tetragonal GaMgPt2 [I4/mmm]
functional: TPSS
DOS near E_F (about ±0.2 eV): 0.214 states/eV per atom
mean carrier speed at the Fermi energy: 10.78 10⁵ m/s

tetragonal Al5IrPt4 [P4/m]
functional: GGA-PBEsol
remark: doubtful
DOS near E_F (about ±0.2 eV): 0.311 states/eV per atom

cubic AgMgPdY [F-43m]
functional: WC
DOS near E_F (about ±0.2 eV): 0.637 states/eV per atom
mean carrier speed at the Fermi energy: 6.116 10⁵ m/s

tetragonal Au2MgMo [P4/mmm], with the lattice vectors of MgMoIr2
functional: HISS
DOS near E_F (about ±0.2 eV): 0.303 states/eV per atom
mean carrier speed at the Fermi energy: 7.457 10⁵ m/s

MgAg2PbSe4 [I-42m]
functional: GGA-PBEsol
DOS near E_F (about ±0.2 eV): 0.217 states/eV per atom
G_H: 11.01 GPa
VRH Young's modulus: 30.74 GPa
C11: 56.53 GPa
C12: 46.06 GPa
C13: 45.55 GPa

L12 TiAl3 [Pm-3m]
functional: GW (G₀W₀@PBEsol)
DOS near E_F (about ±0.2 eV): 0.622 states/eV per atom
mean carrier speed at the Fermi energy: 5.235 10⁵ m/s

tetragonal Au4Li [I4/mmm], with the lattice vectors of Au4Cu
functional: r²SCAN
DOS near E_F (about ±0.2 eV): 0.284 states/eV per atom
free-carrier plasma energy averaged over all directions: 8.111 eV
bare in-plane plasma frequency ω_p,ab: 8.360 eV
ħω_p,c: 7.589 eV
direction-averaged resistivity scaling figure of merit (ρ_0λ): 9.559 10⁻¹⁶ Ω m²
bulk resistivity × MFP, basal plane: 8.976 10⁻¹⁶ Ω m²

1T-manganese diselenide, (0001) in-plane biaxial strain of +1.5%
functional: rVV10
DOS near E_F (about ±0.2 eV): 0.510 states/eV per atom
mean carrier speed at the Fermi energy: 2.819 10⁵ m/s
near-E_F spin polarization: -13.74 %
max. atomic spin moment m_s: 3.081 μB
E_strain: 2.125 meV atom⁻¹
direction-averaged in-plane stress σ_ip (positive for tension): 1.141 GPa
experiment: unstrained MnSe2 (cubic, Pa-3): ordered moment = 5 μB (for Mn, 4.2 K)